{"formula": "SiCH4Br", "sg": "Pbca", "xc": "HSEsol", "magnetic moment [μB per atom]": 0.00}
{"formula": "Mo1 Ti3 V1", "sg": "C2/m", "xc": "r2SCAN meta-GGA", "largest atomic moment [μB]": 1.37, "magnetisation [T]": 0.00, "size of the spin polarisation at Fermi level [%]": 0.00, "lead of parallel spins over the best other order [meV per magnetic atom]": -39}
{"formula": "Al2 O6 W1", "sg": "P4_2/mnm", "xc": "HSE06 hybrid DFT", "calculated band gap [eV]": 3.05}
{"formula": "Li2Sr2HfSe5", "sg": "C2/m", "xc": "r2SCAN meta-GGA", "magnetic moment [μB per atom]": 0.00}